First-principles data

| crystal | space group | functional | remark | mixing enthalpy with respect to Fm-3m AgRa2ReO6 and Fm-3m AgRa2ReS6 [meV atom⁻¹] |
|---|---|---|---|---|
| tetragonal AgRa2ReS4O2 | No. 139 | OFR2 | doubtful: the cell and its end members may not have kept one structure | -16.92 |